Simulation summary

When V_O^0 in LiH3N3C3O3Cl [R3m] (pure-element reservoirs, 28-atom supercell) is calculated with PBEsol, the formation enthalpy is 4.40 eV.